DFT results

Task: estimate the r2SCAN result for the Hg_In defect in cubic In2O3 (In site, CN = 6 (O), d_avg = 2.19 Å, M = 0 μB (q = +1), 1 μB (q = 0)) (remark: the host also self-traps holes; such energies were too low in their lab check).
Answer: vertical photoionization energy (hole release from charge +1) 1.15 eV

Task: estimate the LAK with a full core hole on r²SCAN geometries result for an O atom (neighbours Zn at 1.97 Å (which has 4 O), In at 2.15 Å (4 O), In at 2.22 Å (6 O), In at 2.34 Å (6 O); 2.69 Å from the defect) at an O vacancy (charge +2; the missing O was bonded to 3 In; nearest metals In at 2.0 Å, In at 2.5 Å, In at 3.4 Å, In at 3.5 Å and In at 3.7 Å) in amorphous In-Zn-O with In:Zn = 2:1 (remark: such values missed their lab check; a learned potential made the glass).
Answer: shift of the onset of the O K-edge absorption (relative to the same atom without the defect) -0.67 eV and shift of the centroid of the O K-edge absorption (relative to the same atom without the defect) 0.00 eV

Task: estimate the transition-state theory with Eckart tunneling on PBE0-D3(BJ)//ωB97X-D3(BJ) result for the reaction of SnClF3 with HF to form SnF4 and HCl in the gas phase (remark: the same calculation in ωB97M-V missed its lab check on rates).
Answer: log10 of the rate constant in cm³ molecule⁻¹ s⁻¹ (100 °C, high-pressure limit) -19.7, log10 of the rate constant in cm³ molecule⁻¹ s⁻¹ (200 °C, high-pressure limit) -18.4, log10 of the rate constant in cm³ molecule⁻¹ s⁻¹ (300 °C, high-pressure limit) -17.4 and log10 of the rate constant in cm³ molecule⁻¹ s⁻¹ (400 °C, high-pressure limit) -16.7

Q: What does BEEF-vdW on rescaled rev-vdW-DF2 geometries give for a layer of N atoms adsorbed on the (210) surface of TiSi terminated by Si and Ti (axes b < c < a, 5.1 N atoms/nm²) (remark: the same calculation in rev-vdW-DF2 missed its lab check on pure metals)?
A: The mean adsorption energy per N atom (N taken from gaseous NH3 minus 3/2 H2, negative if exothermic) is -0.15 eV.